First-principles data

a-InGaZnO4 (low density, 5.24 g/cc), O atom (bonded to 1 In, 1 Ga and 2 Zn; to 1 In, 1 Ga and 1 Zn without the defect; 3.48 Å from the defect) at interstitial H (charge -1; as a hydroxyl; nearest metals Zn at 2.7 Å, In at 2.7 Å, Ga at 3.0 Å, Ga at 3.1 Å and In at 3.2 Å) / LAK on r2SCAN geometries (remark: such values missed their lab check; a learned potential made the glass; metals trap two of the electrons, and in HSE06 such forms are almost never as stable as charge +1; includes a lasting rearrangement of the glass) / quadrupole coupling C_Q of ¹⁷O 3.00 MHz